Calculated properties

rev-vdW-DF2 gives an atomically thin sheet of TaSe₃ (No. 11) (1-layer slab) a work function Φ of 5.21 eV.

HSE06 hybrid DFT predicts that the Mo₂TaTi(001) surface (No. 63) (4.5 Å thin film) has an electronic density of states near the Fermi level (within about 0.2 eV) of 1.096 states/eV per atom.

r2SCAN meta-GGA gives Pd₆ZrLa (No. 123) a unit-cell parameter a of 4.097 Å and a cell length c of 8.207 Å.

HISS predicts that the (001) surface of VMo2 (I4/mmm) (18.4 Å film) has an electronic density of states near the Fermi level (within about 0.2 eV) of 0.776 states/eV per atom.